Relaxed structures from a DFT study of these cases:
- MoCl5 adsorbed on a full inhibitor layer of 1,3-diisopropylimidazol-2-ylidene (bound by IiPr → C9H15N2* + ½ H2; 1.7 per nm²) on bare TiN(100)
- the reaction MoCl5 → MoCl4* + Cl* at a full inhibitor layer of 1,3-diisopropylimidazol-2-ylidene (bound by IiPr → C9H15N2* + ½ H2; 1.7 per nm²) on bare TiN(100)
- MoCl5 adsorbed on a full inhibitor layer of 1,3-diisopropylimidazol-2-ylidene (bound by IiPr → C9H15N2* + ½ H2; 1.7 per nm²), less one molecule per cell, on bare TiN(100)
- the reaction MoCl5 → MoCl4* + Cl* at a full inhibitor layer of 1,3-diisopropylimidazol-2-ylidene (bound by IiPr → C9H15N2* + ½ H2; 1.7 per nm²), less one molecule per cell, on bare TiN(100)

They can include metastable forms and reference structures, such as a clean host or a free molecule. Learned potentials proposed many of the starting structures, and made any amorphous part.

A slab (C27Cl5H45MoN86Ti80, net moment 3 μB), relaxed in r2SCAN+rVV10 with the first 80 atoms held:
244
Lattice="13.3585 0 0 0 13.3585 0 0 0 25" pbc="T T F"
N 0 0 6
N 6.679 0 6
Ti 4.676 0.668 6
Ti 11.355 0.668 6
N 2.672 1.336 6
N 9.351 1.336 6
Ti 0.668 2.004 6
Ti 7.347 2.004 6
N 5.343 2.672 6
N 12.023 2.672 6
Ti 3.34 3.34 6
Ti 10.019 3.34 6
N 1.336 4.008 6
N 8.015 4.008 6
Ti 6.011 4.676 6
Ti 12.691 4.676 6
N 4.008 5.343 6
N 10.687 5.343 6
Ti 2.004 6.011 6
Ti 8.683 6.011 6
N 0 6.679 6
N 6.679 6.679 6
Ti 4.676 7.347 6
Ti 11.355 7.347 6
N 2.672 8.015 6
N 9.351 8.015 6
Ti 0.668 8.683 6
Ti 7.347 8.683 6
N 5.343 9.351 6
N 12.023 9.351 6
Ti 3.34 10.019 6
Ti 10.019 10.019 6
N 1.336 10.687 6
N 8.015 10.687 6
Ti 6.011 11.355 6
Ti 12.691 11.355 6
N 4.008 12.023 6
N 10.687 12.023 6
Ti 2.004 12.691 6
Ti 8.683 12.691 6
Ti 0 0 8.112
Ti 6.679 0 8.112
N 4.676 0.668 8.112
N 11.355 0.668 8.112
Ti 2.672 1.336 8.112
Ti 9.351 1.336 8.112
N 0.668 2.004 8.112
N 7.347 2.004 8.112
Ti 5.343 2.672 8.112
Ti 12.023 2.672 8.112
N 3.34 3.34 8.112
N 10.019 3.34 8.112
Ti 1.336 4.008 8.112
Ti 8.015 4.008 8.112
N 6.011 4.676 8.112
N 12.691 4.676 8.112
Ti 4.008 5.343 8.112
Ti 10.687 5.343 8.112
N 2.004 6.011 8.112
N 8.683 6.011 8.112
Ti 0 6.679 8.112
Ti 6.679 6.679 8.112
N 4.676 7.347 8.112
N 11.355 7.347 8.112
Ti 2.672 8.015 8.112
Ti 9.351 8.015 8.112
N 0.668 8.683 8.112
N 7.347 8.683 8.112
Ti 5.343 9.351 8.112
Ti 12.023 9.351 8.112
N 3.34 10.019 8.112
N 10.019 10.019 8.112
Ti 1.336 10.687 8.112
Ti 8.015 10.687 8.112
N 6.011 11.355 8.112
N 12.691 11.355 8.112
Ti 4.008 12.023 8.112
Ti 10.687 12.023 8.112
N 2.004 12.691 8.112
N 8.683 12.691 8.112
Ti 4.697 0.66 10.237
Ti 11.355 0.666 10.241
N 2.67 1.336 10.241
N 9.349 1.334 10.249
Ti 0.636 2.022 10.233
Ti 7.327 2 10.24
Ti 3.363 3.326 10.22
Ti 10.057 3.34 10.232
N 1.333 4.009 10.242
N 8.02 4.001 10.235
Ti 6.005 4.669 10.22
Ti 12.65 4.662 10.233
N 4.007 5.349 10.237
N 10.682 5.343 10.244
Ti 2.001 6.005 10.221
Ti 8.706 5.999 10.214
N -0.001 6.675 10.237
N 6.684 6.684 10.236
Ti 11.36 7.347 10.232
Ti 4.68 7.374 10.227
N 2.666 8.02 10.231
N 9.347 8.021 10.241
Ti 0.647 8.703 10.229
Ti 7.321 8.707 10.238
N 12.026 9.345 10.243
Ti 3.379 10.025 10.225
Ti 10.059 10.03 10.228
N 1.336 10.691 10.237
Ti 12.656 11.347 10.236
N 4.007 12.027 10.243
Ti 2.029 12.683 10.222
Ti 8.697 12.673 10.239
N 0.004 13.357 10.244
N 5.347 2.669 10.258
N 12.022 2.665 10.257
N 5.348 9.361 10.253
N 8.014 10.688 10.253
Ti 5.985 11.367 10.255
N 10.685 12.024 10.251
N 6.69 13.356 10.275
Ti 13.345 0.013 12.227
Ti 2.681 1.339 12.231
Ti 9.372 1.313 12.239
Ti 1.346 4.01 12.232
Ti 7.998 4.005 12.242
Ti 4.012 5.344 12.23
Ti 6.673 6.697 12.219
Ti 13.35 6.672 12.225
Ti 2.664 7.996 12.22
Ti 9.362 8.01 12.224
Ti 1.337 10.691 12.238
N 7.362 2.022 12.341
N 3.325 3.349 12.337
N 10.014 3.313 12.296
N 6.017 4.705 12.329
N 8.665 6.028 12.314
N 0.682 8.674 12.349
N 3.323 10.004 12.29
N 10.015 9.992 12.308
Ti 8.01 10.687 12.257
N 1.991 12.708 12.321
N 8.705 12.681 12.337
Ti 6.679 0.033 12.388
N 4.671 0.673 12.356
N 11.36 0.661 12.374
N 0.676 2.01 12.38
Ti 5.34 2.693 12.362
N 12.695 4.697 12.354
Ti 10.645 5.318 12.42
N 2.002 6.008 12.383
N 4.669 7.346 12.367
N 11.349 7.332 12.366
N 7.352 8.686 12.383
Ti 12.05 9.331 12.406
Ti 5.316 9.361 12.439
N 6.016 11.371 12.36
N 12.707 11.369 12.352
Ti 3.998 12.022 12.419
Ti 12.043 2.719 12.455
Ti 10.705 11.967 12.47
H 2.083 10.186 14.424
H 8.726 3.309 14.474
H 7.956 4.948 14.458
C 10.146 4.969 14.594
H 13.212 7.204 14.628
H 2.106 8.308 14.553
C 12.203 9.578 14.642
C 3.616 11.754 14.593
H 2.854 0.371 14.712
C 11.957 3.166 14.714
H 6.946 7.741 14.711
C 5.166 9.748 14.672
H 8.443 11.396 14.685
C 10.621 11.555 14.689
H 1.448 11.843 14.671
H 0.429 1.275 14.781
H 9.354 6.949 14.794
H 9.305 9.82 14.772
Cl 7.053 0.175 14.909
H 9.897 0.203 14.948
Cl 5.165 3.032 14.867
H 1.657 3.416 14.898
C 8.776 4.339 14.863
H 4.566 6.977 14.887
C 2.254 11.147 14.924
H 11.096 6.892 15.035
H 11.645 0.067 15.142
H 4.572 0.294 15.123
C 9.313 10.866 15.093
C 10.168 6.357 15.23
N 11.702 10.69 15.247
N 4.634 10.88 15.222
C 3.625 13.135 15.219
N 11.121 4.088 15.282
C 10.694 12.926 15.34
H 2.196 6.736 15.376
C 1.785 7.744 15.431
C 0.27 7.665 15.533
H 5.669 5.766 15.593
N 12.969 8.979 15.61
C 0.461 1.805 15.739
C 5.274 6.778 15.693
C 6.401 7.802 15.665
N 5.842 9.163 15.704
H 2.607 2.206 15.773
N 12.596 2.612 15.788
C 1.661 2.745 15.765
H 8.555 4.266 15.938
H 2.151 10.937 15.999
H 9.165 10.883 16.184
H 9.983 6.362 16.312
H 2.213 8.243 16.303
H 3.349 13.138 16.281
H 10.515 12.914 16.423
Mo 6.808 2.138 16.537
H 0.165 5.763 16.527
C 12.149 10.781 16.549
C 5.005 11.005 16.543
H 1.249 0.044 16.684
H 1.628 3.363 16.666
C 11.202 4.048 16.659
H 7.783 6.568 16.718
H 4.751 6.825 16.651
C 13.259 6.801 16.734
C 7.373 7.571 16.806
H 8.186 8.3 16.807
C 12.947 9.713 16.777
C 5.761 9.925 16.848
C 0.503 0.81 16.89
H 12.895 0.328 17.026
C 12.144 3.139 16.977
H 12.196 6.844 16.955
H 4.759 11.866 17.14
H 11.85 11.57 17.213
H 10.56 4.624 17.299
Cl 8.86 1.559 17.519
H 0.455 7.113 17.622
H 0.129 9.42 17.66
H 0.789 1.295 17.825
Cl 6.686 4.164 17.76
H 6.859 7.601 17.769
H 6.259 9.666 17.764
Cl 5.291 1.039 17.9
H 12.505 2.813 17.935

A slab (C27Cl5H45MoN86Ti80, net moment 3 μB), relaxed in r2SCAN+rVV10 with the first 80 atoms held:
244
Lattice="13.3585 0 0 0 13.3585 0 0 0 25" pbc="T T F"
N 0 0 6
N 6.679 0 6
Ti 4.676 0.668 6
Ti 11.355 0.668 6
N 2.672 1.336 6
N 9.351 1.336 6
Ti 0.668 2.004 6
Ti 7.347 2.004 6
N 5.343 2.672 6
N 12.023 2.672 6
Ti 3.34 3.34 6
Ti 10.019 3.34 6
N 1.336 4.008 6
N 8.015 4.008 6
Ti 6.011 4.676 6
Ti 12.691 4.676 6
N 4.008 5.343 6
N 10.687 5.343 6
Ti 2.004 6.011 6
Ti 8.683 6.011 6
N 0 6.679 6
N 6.679 6.679 6
Ti 4.676 7.347 6
Ti 11.355 7.347 6
N 2.672 8.015 6
N 9.351 8.015 6
Ti 0.668 8.683 6
Ti 7.347 8.683 6
N 5.343 9.351 6
N 12.023 9.351 6
Ti 3.34 10.019 6
Ti 10.019 10.019 6
N 1.336 10.687 6
N 8.015 10.687 6
Ti 6.011 11.355 6
Ti 12.691 11.355 6
N 4.008 12.023 6
N 10.687 12.023 6
Ti 2.004 12.691 6
Ti 8.683 12.691 6
Ti 0 0 8.112
Ti 6.679 0 8.112
N 4.676 0.668 8.112
N 11.355 0.668 8.112
Ti 2.672 1.336 8.112
Ti 9.351 1.336 8.112
N 0.668 2.004 8.112
N 7.347 2.004 8.112
Ti 5.343 2.672 8.112
Ti 12.023 2.672 8.112
N 3.34 3.34 8.112
N 10.019 3.34 8.112
Ti 1.336 4.008 8.112
Ti 8.015 4.008 8.112
N 6.011 4.676 8.112
N 12.691 4.676 8.112
Ti 4.008 5.343 8.112
Ti 10.687 5.343 8.112
N 2.004 6.011 8.112
N 8.683 6.011 8.112
Ti 0 6.679 8.112
Ti 6.679 6.679 8.112
N 4.676 7.347 8.112
N 11.355 7.347 8.112
Ti 2.672 8.015 8.112
Ti 9.351 8.015 8.112
N 0.668 8.683 8.112
N 7.347 8.683 8.112
Ti 5.343 9.351 8.112
Ti 12.023 9.351 8.112
N 3.34 10.019 8.112
N 10.019 10.019 8.112
Ti 1.336 10.687 8.112
Ti 8.015 10.687 8.112
N 6.011 11.355 8.112
N 12.691 11.355 8.112
Ti 4.008 12.023 8.112
Ti 10.687 12.023 8.112
N 2.004 12.691 8.112
N 8.683 12.691 8.112
Ti 4.697 0.66 10.237
Ti 11.355 0.667 10.241
N 2.67 1.337 10.241
N 9.348 1.334 10.248
Ti 0.636 2.022 10.233
Ti 7.327 2 10.24
Ti 3.362 3.327 10.221
Ti 10.056 3.341 10.232
N 1.333 4.009 10.242
N 8.02 4.001 10.235
Ti 6.006 4.669 10.22
Ti 12.651 4.662 10.233
N 4.007 5.349 10.237
N 10.682 5.343 10.244
Ti 2.001 6.005 10.221
Ti 8.706 5.999 10.215
N -0.001 6.676 10.237
N 6.685 6.683 10.236
Ti 11.359 7.348 10.233
Ti 4.68 7.374 10.228
N 2.665 8.02 10.231
N 9.347 8.021 10.241
Ti 0.647 8.703 10.229
Ti 7.322 8.707 10.238
N 12.025 9.345 10.244
Ti 3.378 10.025 10.224
Ti 10.058 10.03 10.229
N 1.336 10.691 10.238
Ti 12.656 11.346 10.237
N 4.007 12.027 10.243
Ti 2.028 12.684 10.222
Ti 8.697 12.673 10.239
N 0.004 13.356 10.244
N 5.347 2.669 10.26
N 12.022 2.665 10.257
N 5.347 9.361 10.252
N 8.014 10.688 10.252
Ti 5.986 11.367 10.255
N 10.685 12.025 10.25
N 6.69 13.356 10.275
Ti 13.346 0.013 12.227
Ti 2.681 1.339 12.231
Ti 9.371 1.314 12.239
Ti 1.346 4.011 12.233
Ti 7.998 4.006 12.242
Ti 4.012 5.343 12.231
Ti 6.672 6.698 12.219
Ti 13.35 6.673 12.226
Ti 2.666 7.996 12.219
Ti 9.362 8.01 12.224
Ti 1.336 10.69 12.238
N 7.362 2.022 12.341
N 3.325 3.349 12.336
N 10.014 3.312 12.295
N 6.017 4.705 12.329
N 8.665 6.028 12.314
N 3.323 10.004 12.288
N 10.015 9.992 12.309
Ti 8.01 10.688 12.257
N 1.991 12.708 12.32
N 8.704 12.681 12.337
Ti 6.679 0.033 12.388
N 4.671 0.673 12.356
N 11.36 0.661 12.374
N 0.676 2.01 12.38
Ti 5.34 2.693 12.363
N 12.695 4.698 12.354
Ti 10.647 5.318 12.419
N 2.002 6.008 12.383
N 4.669 7.346 12.367
N 11.349 7.333 12.367
N 0.682 8.674 12.35
N 7.352 8.687 12.384
Ti 12.048 9.332 12.407
Ti 5.316 9.362 12.439
N 6.016 11.372 12.36
N 12.707 11.37 12.353
Ti 3.998 12.022 12.417
Ti 12.043 2.718 12.455
Ti 10.704 11.969 12.469
H 2.098 10.17 14.429
H 8.728 3.305 14.473
H 7.957 4.943 14.455
C 10.148 4.966 14.593
H 13.198 7.203 14.639
H 2.097 8.287 14.556
C 12.199 9.583 14.644
C 3.614 11.752 14.59
H 2.838 0.363 14.711
C 11.96 3.164 14.714
H 6.933 7.732 14.709
C 5.166 9.749 14.67
H 8.439 11.401 14.686
C 10.617 11.56 14.688
H 1.444 11.823 14.655
H 0.433 1.275 14.781
H 9.355 6.945 14.793
H 9.3 9.824 14.769
Cl 7.045 0.172 14.909
H 9.884 0.204 14.95
Cl 5.163 3.031 14.867
H 1.658 3.419 14.908
C 8.778 4.335 14.86
H 4.555 6.978 14.897
C 2.255 11.137 14.921
H 11.095 6.89 15.038
H 11.634 0.077 15.138
H 4.559 0.3 15.114
C 9.309 10.87 15.091
C 10.168 6.353 15.23
N 11.699 10.697 15.246
N 4.635 10.882 15.22
C 3.616 13.134 15.214
N 11.122 4.084 15.281
C 10.687 12.931 15.339
H 2.179 6.726 15.399
C 1.773 7.738 15.442
C 0.257 7.667 15.542
H 5.651 5.768 15.617
N 12.962 8.984 15.614
C 0.463 1.803 15.74
C 5.261 6.784 15.705
C 6.395 7.801 15.666
N 5.844 9.166 15.702
H 2.609 2.204 15.774
N 12.597 2.609 15.788
C 1.663 2.743 15.77
H 8.557 4.264 15.935
H 2.147 10.939 15.997
H 9.162 10.885 16.182
H 9.98 6.356 16.312
H 2.203 8.245 16.308
H 3.346 13.135 16.278
H 10.51 12.919 16.423
Mo 6.798 2.124 16.538
H 0.142 5.77 16.548
C 12.146 10.79 16.549
C 5.008 11.009 16.54
H 1.253 0.043 16.686
H 1.631 3.355 16.675
C 11.198 4.041 16.658
H 7.775 6.565 16.718
H 4.738 6.846 16.662
C 13.242 6.811 16.749
C 7.372 7.571 16.802
H 8.189 8.295 16.793
C 12.944 9.722 16.778
C 5.765 9.929 16.845
C 0.503 0.805 16.889
H 12.896 0.32 17.019
C 12.14 3.131 16.977
H 12.179 6.862 16.97
H 4.765 11.872 17.136
H 11.849 11.581 17.211
H 10.553 4.614 17.298
Cl 8.841 1.539 17.537
H 0.439 7.125 17.634
H 0.125 9.431 17.662
H 0.783 1.289 17.826
Cl 6.69 4.157 17.752
H 6.865 7.61 17.768
H 6.266 9.672 17.76
Cl 5.248 1.052 17.887
H 12.499 2.804 17.935

A slab (C27H45N86Ti80), relaxed in r2SCAN+rVV10 with the first 80 atoms held:
238
Lattice="13.3585 0 0 0 13.3585 0 0 0 25" pbc="T T F"
N 0 0 6
N 6.679 0 6
Ti 4.676 0.668 6
Ti 11.355 0.668 6
N 2.672 1.336 6
N 9.351 1.336 6
Ti 0.668 2.004 6
Ti 7.347 2.004 6
N 5.343 2.672 6
N 12.023 2.672 6
Ti 3.34 3.34 6
Ti 10.019 3.34 6
N 1.336 4.008 6
N 8.015 4.008 6
Ti 6.011 4.676 6
Ti 12.691 4.676 6
N 4.008 5.343 6
N 10.687 5.343 6
Ti 2.004 6.011 6
Ti 8.683 6.011 6
N 0 6.679 6
N 6.679 6.679 6
Ti 4.676 7.347 6
Ti 11.355 7.347 6
N 2.672 8.015 6
N 9.351 8.015 6
Ti 0.668 8.683 6
Ti 7.347 8.683 6
N 5.343 9.351 6
N 12.023 9.351 6
Ti 3.34 10.019 6
Ti 10.019 10.019 6
N 1.336 10.687 6
N 8.015 10.687 6
Ti 6.011 11.355 6
Ti 12.691 11.355 6
N 4.008 12.023 6
N 10.687 12.023 6
Ti 2.004 12.691 6
Ti 8.683 12.691 6
Ti 0 0 8.112
Ti 6.679 0 8.112
N 4.676 0.668 8.112
N 11.355 0.668 8.112
Ti 2.672 1.336 8.112
Ti 9.351 1.336 8.112
N 0.668 2.004 8.112
N 7.347 2.004 8.112
Ti 5.343 2.672 8.112
Ti 12.023 2.672 8.112
N 3.34 3.34 8.112
N 10.019 3.34 8.112
Ti 1.336 4.008 8.112
Ti 8.015 4.008 8.112
N 6.011 4.676 8.112
N 12.691 4.676 8.112
Ti 4.008 5.343 8.112
Ti 10.687 5.343 8.112
N 2.004 6.011 8.112
N 8.683 6.011 8.112
Ti 0 6.679 8.112
Ti 6.679 6.679 8.112
N 4.676 7.347 8.112
N 11.355 7.347 8.112
Ti 2.672 8.015 8.112
Ti 9.351 8.015 8.112
N 0.668 8.683 8.112
N 7.347 8.683 8.112
Ti 5.343 9.351 8.112
Ti 12.023 9.351 8.112
N 3.34 10.019 8.112
N 10.019 10.019 8.112
Ti 1.336 10.687 8.112
Ti 8.015 10.687 8.112
N 6.011 11.355 8.112
N 12.691 11.355 8.112
Ti 4.008 12.023 8.112
Ti 10.687 12.023 8.112
N 2.004 12.691 8.112
N 8.683 12.691 8.112
N 0.001 -0.001 10.246
Ti 4.67 0.64 10.221
Ti 11.353 0.674 10.245
N 2.665 1.336 10.236
N 9.352 1.334 10.245
Ti 0.639 2.019 10.233
Ti 7.352 2.009 10.227
N 5.345 2.666 10.238
Ti 3.343 3.334 10.218
Ti 10.055 3.344 10.234
N 1.33 4.013 10.241
N 8.021 4.004 10.233
Ti 6.009 4.683 10.22
Ti 12.655 4.663 10.238
N 10.687 5.346 10.242
N 4.006 5.35 10.235
Ti 2.003 6.014 10.224
Ti 8.709 5.993 10.219
N -0.001 6.678 10.239
N 6.686 6.682 10.231
Ti 4.677 7.374 10.23
Ti 11.36 7.351 10.237
N 2.666 8.025 10.238
N 9.348 8.018 10.241
Ti 0.646 8.701 10.227
Ti 7.324 8.696 10.241
N 12.025 9.348 10.246
N 5.346 9.352 10.245
Ti 3.377 10.031 10.24
Ti 10.057 10.025 10.229
N 1.335 10.693 10.24
N 8.015 10.684 10.244
Ti 5.978 11.344 10.237
Ti 12.648 11.35 10.235
N 4.007 12.021 10.245
N 10.684 12.027 10.248
Ti 2.027 12.685 10.226
Ti 8.709 12.669 10.232
N 6.688 13.352 10.241
N 12.023 2.668 10.258
Ti 6.677 0.011 12.229
Ti 13.341 0.008 12.229
Ti 2.675 1.334 12.219
Ti 9.363 1.325 12.234
Ti 5.344 2.678 12.223
Ti 1.346 4.015 12.228
Ti 8.002 3.998 12.233
Ti 4.01 5.343 12.223
Ti 6.678 6.68 12.214
Ti 13.349 6.677 12.224
Ti 2.666 8.014 12.228
Ti 9.361 8.008 12.223
Ti 1.337 10.705 12.22
Ti 8.011 10.682 12.241
N 10.009 3.321 12.317
N 8.669 6.017 12.338
N 0.674 8.687 12.349
N 10.011 9.999 12.317
N 4.676 0.678 12.354
N 11.356 0.666 12.385
N 0.681 2.009 12.385
N 7.345 2.001 12.396
Ti 12.045 2.712 12.435
N 3.344 3.34 12.386
N 6.009 4.679 12.388
N 12.7 4.701 12.356
Ti 10.659 5.322 12.402
N 2.004 6.015 12.402
N 4.671 7.338 12.371
N 11.353 7.342 12.372
N 7.362 8.675 12.389
Ti 5.344 9.348 12.402
Ti 12.038 9.364 12.404
N 3.317 10.019 12.357
N 6.029 11.366 12.352
N 12.704 11.378 12.352
Ti 4.026 12.001 12.428
Ti 10.675 11.993 12.427
N 1.996 12.698 12.36
N 8.676 12.692 12.367
H 6.625 7.407 14.55
H 2.095 9.079 14.522
H 8.987 3.327 14.62
H 8.149 4.911 14.564
C 10.318 5.052 14.641
H 0.07 7.555 14.603
C 12.074 3.201 14.721
C 5.19 9.547 14.658
C 12.157 9.767 14.661
H 9.186 9.926 14.715
H 8.322 11.491 14.689
C 10.486 11.679 14.693
C 4.168 11.908 14.713
H 0.32 1.144 14.78
H 1.976 2.977 14.799
H 4.355 6.399 14.807
H 9.512 7.028 14.78
H 2.334 13.033 14.847
H 9.649 0.272 14.917
H 4.817 0.611 14.882
H 6.152 12.807 14.854
C 9.001 4.359 14.985
H 11.244 6.987 15.063
H 2.462 7.432 15.091
C 9.196 10.956 15.084
H 2.105 11.322 15.14
H 11.388 0.26 15.165
C 10.316 6.449 15.25
C 5.131 12.982 15.221
N 11.37 4.23 15.289
C 1.926 8.357 15.324
N 4.649 10.62 15.299
N 11.596 10.86 15.261
C 2.789 12.16 15.313
C 10.473 13.053 15.349
H 5.594 5.286 15.415
C 6.139 7.371 15.533
C 0.45 8.047 15.503
C 5.11 6.25 15.581
N 12.998 9.263 15.619
H 2.654 1.598 15.677
C 0.487 1.684 15.717
C 1.86 2.346 15.683
N 5.508 8.685 15.674
N 12.807 2.711 15.769
H 8.825 4.304 16.073
H 2.362 8.773 16.236
H 9.058 10.914 16.178
H 10.1 6.483 16.331
H 5.196 13.01 16.322
H 7.753 6.263 16.404
H 2.815 12.343 16.401
H 10.277 13.033 16.436
H 0.665 6.152 16.492
C 12.079 11.017 16.543
H 1.996 2.97 16.571
C 11.636 4.331 16.639
H 4.613 6.229 16.555
C 7.215 7.188 16.592
H 7.927 8.015 16.578
C 0.236 7.134 16.702
C 4.635 10.421 16.665
H 0.859 13.162 16.709
C 12.972 10.024 16.767
C 0.344 0.74 16.907
C 12.553 3.39 16.94
H 12.536 7.003 16.916
C 5.167 9.205 16.904
H 12.652 0.521 17.095
H 11.75 11.803 17.194
H 11.154 5.051 17.272
H 4.259 11.155 17.355
H 6.78 7.115 17.59
H 0.727 7.531 17.593
H 0.224 9.806 17.625
H 0.776 1.175 17.811
H 5.336 8.685 17.83
H 13.04 3.154 17.869

A slab (C27H45N86Ti80), relaxed in r2SCAN+rVV10 with the first 80 atoms held:
238
Lattice="13.3585 0 0 0 13.3585 0 0 0 25" pbc="T T F"
N 0 0 6
N 6.679 0 6
Ti 4.676 0.668 6
Ti 11.355 0.668 6
N 2.672 1.336 6
N 9.351 1.336 6
Ti 0.668 2.004 6
Ti 7.347 2.004 6
N 5.343 2.672 6
N 12.023 2.672 6
Ti 3.34 3.34 6
Ti 10.019 3.34 6
N 1.336 4.008 6
N 8.015 4.008 6
Ti 6.011 4.676 6
Ti 12.691 4.676 6
N 4.008 5.343 6
N 10.687 5.343 6
Ti 2.004 6.011 6
Ti 8.683 6.011 6
N 0 6.679 6
N 6.679 6.679 6
Ti 4.676 7.347 6
Ti 11.355 7.347 6
N 2.672 8.015 6
N 9.351 8.015 6
Ti 0.668 8.683 6
Ti 7.347 8.683 6
N 5.343 9.351 6
N 12.023 9.351 6
Ti 3.34 10.019 6
Ti 10.019 10.019 6
N 1.336 10.687 6
N 8.015 10.687 6
Ti 6.011 11.355 6
Ti 12.691 11.355 6
N 4.008 12.023 6
N 10.687 12.023 6
Ti 2.004 12.691 6
Ti 8.683 12.691 6
Ti 0 0 8.112
Ti 6.679 0 8.112
N 4.676 0.668 8.112
N 11.355 0.668 8.112
Ti 2.672 1.336 8.112
Ti 9.351 1.336 8.112
N 0.668 2.004 8.112
N 7.347 2.004 8.112
Ti 5.343 2.672 8.112
Ti 12.023 2.672 8.112
N 3.34 3.34 8.112
N 10.019 3.34 8.112
Ti 1.336 4.008 8.112
Ti 8.015 4.008 8.112
N 6.011 4.676 8.112
N 12.691 4.676 8.112
Ti 4.008 5.343 8.112
Ti 10.687 5.343 8.112
N 2.004 6.011 8.112
N 8.683 6.011 8.112
Ti 0 6.679 8.112
Ti 6.679 6.679 8.112
N 4.676 7.347 8.112
N 11.355 7.347 8.112
Ti 2.672 8.015 8.112
Ti 9.351 8.015 8.112
N 0.668 8.683 8.112
N 7.347 8.683 8.112
Ti 5.343 9.351 8.112
Ti 12.023 9.351 8.112
N 3.34 10.019 8.112
N 10.019 10.019 8.112
Ti 1.336 10.687 8.112
Ti 8.015 10.687 8.112
N 6.011 11.355 8.112
N 12.691 11.355 8.112
Ti 4.008 12.023 8.112
Ti 10.687 12.023 8.112
N 2.004 12.691 8.112
N 8.683 12.691 8.112
N 0.001 -0.001 10.246
Ti 4.671 0.641 10.222
Ti 11.353 0.675 10.245
N 2.665 1.336 10.236
N 9.352 1.334 10.245
Ti 0.64 2.019 10.232
Ti 7.352 2.009 10.227
N 5.345 2.666 10.238
Ti 3.343 3.334 10.218
Ti 10.055 3.344 10.233
N 1.33 4.012 10.24
N 8.022 4.004 10.232
Ti 6.009 4.683 10.221
Ti 12.655 4.663 10.238
N 4.006 5.35 10.234
N 10.687 5.346 10.241
Ti 2.003 6.013 10.224
Ti 8.708 5.993 10.219
N -0.001 6.678 10.239
N 6.686 6.682 10.231
Ti 4.677 7.374 10.23
Ti 11.36 7.352 10.237
N 2.666 8.025 10.237
N 9.348 8.017 10.24
Ti 0.646 8.701 10.227
Ti 7.324 8.696 10.241
N 12.025 9.349 10.246
N 5.346 9.352 10.245
Ti 3.378 10.03 10.241
Ti 10.057 10.025 10.228
N 1.335 10.693 10.24
N 8.015 10.683 10.244
Ti 5.978 11.343 10.237
Ti 12.649 11.35 10.236
N 4.007 12.021 10.245
N 10.685 12.027 10.247
Ti 2.027 12.685 10.226
Ti 8.709 12.669 10.232
N 6.688 13.351 10.241
N 12.023 2.668 10.258
Ti 6.678 0.011 12.229
Ti 13.342 0.009 12.229
Ti 2.675 1.334 12.219
Ti 9.363 1.325 12.234
Ti 5.344 2.677 12.223
Ti 1.346 4.016 12.227
Ti 8.002 3.998 12.232
Ti 4.01 5.343 12.223
Ti 6.678 6.68 12.214
Ti 13.349 6.677 12.224
Ti 2.665 8.013 12.229
Ti 9.362 8.008 12.223
Ti 1.338 10.705 12.221
Ti 8.011 10.682 12.241
N 10.009 3.32 12.316
N 8.669 6.016 12.338
N 0.674 8.687 12.349
N 10.011 9.999 12.317
N 4.676 0.678 12.356
N 11.356 0.666 12.384
N 0.681 2.009 12.384
N 7.346 2 12.396
Ti 12.045 2.712 12.435
N 3.343 3.34 12.385
N 6.009 4.678 12.388
N 12.701 4.701 12.355
Ti 10.659 5.323 12.401
N 2.004 6.014 12.401
N 4.671 7.338 12.372
N 11.353 7.342 12.372
N 7.363 8.674 12.388
Ti 5.344 9.347 12.402
Ti 12.037 9.363 12.403
N 3.317 10.018 12.357
N 6.029 11.366 12.352
N 12.704 11.378 12.351
Ti 4.026 11.999 12.429
Ti 10.676 11.994 12.426
N 1.997 12.698 12.361
N 8.676 12.692 12.367
H 2.113 9.038 14.519
H 8.993 3.324 14.62
H 8.149 4.905 14.566
C 10.317 5.055 14.639
H 6.646 7.416 14.552
H 0.057 7.553 14.607
C 12.075 3.206 14.723
C 5.189 9.542 14.659
C 12.161 9.771 14.658
H 9.197 9.931 14.72
H 8.332 11.496 14.703
C 10.496 11.686 14.692
C 4.156 11.898 14.715
H 0.316 1.143 14.792
H 1.988 2.96 14.784
H 4.373 6.394 14.802
H 9.502 7.027 14.775
H 2.321 13.021 14.845
H 9.659 0.28 14.914
H 4.805 0.601 14.897
H 6.14 12.797 14.862
C 9.003 4.356 14.986
H 11.234 6.996 15.057
H 2.444 7.385 15.098
C 9.209 10.961 15.091
H 2.092 11.31 15.138
H 11.398 0.266 15.164
C 10.309 6.453 15.246
C 5.119 12.969 15.23
N 11.373 4.238 15.288
C 1.929 8.322 15.325
N 4.635 10.608 15.3
N 11.61 10.871 15.254
C 2.776 12.149 15.312
C 10.482 13.06 15.347
H 5.626 5.284 15.388
C 6.153 7.372 15.531
C 0.445 8.046 15.504
C 5.134 6.242 15.57
N 13.016 9.277 15.608
H 2.654 1.588 15.682
C 0.489 1.691 15.722
C 1.866 2.344 15.678
N 5.51 8.68 15.674
N 12.814 2.724 15.77
H 8.83 4.301 16.074
H 2.373 8.735 16.234
H 9.08 10.919 16.186
H 10.094 6.488 16.327
H 5.184 12.99 16.331
H 7.766 6.269 16.408
H 2.799 12.333 16.4
H 10.286 13.038 16.434
H 0.626 6.159 16.517
H 4.646 6.203 16.548
C 12.116 11.043 16.525
H 2.009 2.98 16.556
C 11.645 4.348 16.635
C 7.221 7.19 16.598
H 7.929 8.02 16.595
C 0.207 7.149 16.71
C 13.011 10.052 16.747
C 4.611 10.403 16.665
H 0.857 13.178 16.732
C 0.345 0.76 16.922
C 12.566 3.411 16.938
H 12.503 7.035 16.912
C 5.155 9.191 16.904
H 12.653 0.548 17.115
H 11.798 11.838 17.172
H 11.167 5.072 17.267
H 4.218 11.128 17.354
H 6.779 7.107 17.592
H 0.692 7.55 17.602
H 0.283 9.849 17.595
H 0.781 1.203 17.821
H 5.322 8.67 17.828
H 13.059 3.184 17.866
